Simulation summary

With r²SCAN+rVV10//rev-vdW-DF2, we obtain for the cleavage of CH₃CH₂OH* into CH₃CH₂O* and H* on the (111) face of rhodium predosed with 2.5 Me-amd per square nanometre (1.57 nm² cell, Me-amd: N,N'-dimethylacetamidinate) (remark: not checked against measurements; the slab's lower magnetic state isn't used) an energy change of the surface reaction, each species adsorbed on its own of -0.30 eV.

With ωB97M-V/SMD//B3LYP-D4, we obtain for the breaking of the Ti-O bond in a cluster model of TiO₂, Ti(OH)F₂-OTi(OH)₃, by HF with H₃O⁺ participation in the aqueous phase (1 M pre-complexed etchant, +3 explicit H2O, new metal-ligand bond forms first) (remark: this method missed its lab check; includes the metal's uptake of water; the metal may hold too few waters; forms with a further bridge, which can be much lower, were left out) a ΔG(separated reactants → product complex) at 25 °C of -67.4 kJ/mol.

Calculations on vanadium replacing zinc in ZnO (defects with charge +1 and 2 unpaired electrons, no phonon scattering by free carriers, mean over crystal directions) with r²SCAN + T-matrix and Boltzmann transport (remark: this method missed its lab check on dopants that give free carriers; the defect's scattering is probably a little low; leaves out scattering by the defect's spin or reorientation) yield a phononic thermal conductivity at 300 K with 1 × 10¹⁷ defects per cubic centimeter of 48.1 W m⁻¹ K⁻¹, a lattice thermal conductivity (LTC) with 1 × 10^18 defects/cm^3 at T = 300 K of 48.0 W m⁻¹ K⁻¹, a lattice thermal conductivity (LTC) with 1 × 10^19 defects/cm^3 at T = 300 K of 47.6 W m⁻¹ K⁻¹, a lattice contribution to the thermal conductivity at 300 K with 1 × 10²⁰ defects per cm³ of 43.7 W m⁻¹ K⁻¹ and a κ_lat(300 K) at a defect concentration of 1×10²¹ cm⁻³ of 28.4 W m⁻¹ K⁻¹.

Calculations on o-Hf₀.₅Zr₀.₅O₂ (Pca2₁, polar) with 1.56% of O sites vacant and uncompensated ((001) film, equibiaxial strain 0%, one SQS realization (Hf₁₆Zr₁₆O₆₃), lowest unconstrained path found for polarization switching in 32 f.u.) with r2SCAN meta-GGA (remark: not checked against measurements; a path that begins at a vacancy wasn't tried) yield an energy barrier to polarisation reversal, ΔE_b of 36.7 meV per formula unit.

With DD-r²SCAN, we obtain for an interstitial tungsten atom (Wᵢ) in alpha-Al₂O₃ (total spin moment of 2 μB in the +2 charge state and 1 μB in the +1 charge state) (remark: such values missed their lab check) a photon energy of vertical emission on electron capture at charge +2, if radiative of 2.32 eV, an E_opt (vertical), electron photoionization to the conduction band from charge +1 of 4.63 eV, a vertical photoluminescence energy for hole capture at charge +1 of 5.52 eV and a vertical absorption energy for exciting a valence band electron to the defect at charge +2 of 7.83 eV.

Calculations on niobium replacing rhodium (Nb_Rh) in RhSi (Pnma) with r2SCAN meta-GGA (remark: not checked against measurements; may not be converged with the cell's size) yield a dissolution energy of Nb with elemental bulk Nb and Rh as reference states of 1.95 eV.

With DD-RSH-CAM, we obtain for bismuth replacing magnesium (Bi_Mg) in ZnMgO₂ (Pmc2₁) (alloy with ordered site occupancies) a r_min(Bi–O), charge state q = +1 of 2.17 angstrom and an off-center distance of the Bi dopant, charge state +1 of 0.04 angstrom.

With PW6B95-D3(BJ)//ωB97X-D3(BJ), we obtain for the gas-phase protolysis Sn(CH3)4 + PH3 → Sn(CH3)3(PH2) + CH4 an enthalpy change of the reaction at 298 K of -63.1 kJ/mol.

Calculations on InAlP₂ (space group P-4m2) in which Zn replaces 6.25% of the Al atoms (6.8×10²⁰ cm⁻³) (ordered alloy, periodic dopants in charge state q = 0, undoped lattice parameters from r2SCAN, w/o SOC) with HSE06 on r²SCAN geometries (remark: not checked against measurements) yield an energy of the conduction valley at 0.21 of the way from Γ to Z relative to the band edge in the undoped host of 0.136 eV, a doping-induced change in the energy of the conduction valley at 0.21 of the way along Γ→Z relative to the CBM of -0.012 eV, an energy of the conduction valley at R relative to the band edge in the undoped host of 0.327 eV and a doped-minus-undoped energy of the conduction valley at R relative to the conduction band edge of -0.027 eV.

With HSE06 at r²SCAN's lattice, we obtain for interstitial H next to interstitial H in α-SnO (P4/nmm) (charge +2, C1 symmetry, local vibrational mode: the 3rd highest of 6, a bend or wag of H across its bond to O) (remark: the structure may be metastable in r2SCAN) a harm. freq. of 1031 cm⁻¹.

With r2SCAN meta-GGA, we obtain for an interstitial hydrogen atom neighboring substitutional antimony (Hᵢ–Sb_Ge) in Ge (ground-state configuration in each charge state) a lowest principal value of the force dipole tensor at defect charge q = 0 (positive when it dilates the crystal) of 6.1 eV, a second-largest principal component of the elastic dipole tensor for charge state 0 (positive if the defect expands the lattice) of 6.1 eV and a maximum eigenvalue of the elastic dipole tensor P_ij for q = 0 (positive = expansive) of 9.1 eV.

Calculations on the aqueous Y(OH)F(H₂O)-OY(OH)₂(H₂O) + F⁻ reaction (Y–O cleavage, Y₂O₃ cluster model) (3 extra explicit H2O, [etchant] = 1 M, incoming ligand coordinates to the metal first) with LC-ωPBE-D3(BJ)/SMD//B3LYP-D4 (remark: this method missed its lab check; rough, as its top isn't a saddle; the metal has fewer neighbors than in many solids, so may react far more easily than its film; the metal may hold too few waters; ωB97M-V's barriers on metals are below measured ones; forms with a further bridge, which can be much lower, were left out) yield a Gibbs energy of activation at 25 °C taken as the largest increase from the reactants or any preceding minimum of 31.5 kJ/mol and a log10 of the Eyring rate constant per bond (s⁻¹) at 25 °C and 1 M etchant of 7.3.